Simulation summary

Task: estimate the PBEsol on HSE06 geometries result for an oxygen interstitial in beta-Si₃N₄ (charge -1, spin 1/2, about Cs symmetry, nucleus: N with 3 Si at 1.72 to 1.79 Å, 2.18 Å from the atom with the most spin) (remark: this charge is never the stable one).
Answer: isotropic hyperfine parameter A_iso of ¹⁴N 7.67 MHz, ¹⁴N anisotropic hyperfine constant b (A∥ = a + 2b) 12.3 MHz, ¹⁴N nuclear quadrupole coupling constant -0.92 MHz and integrated spin magnetization in the atom's Voronoi volume 0.220 electrons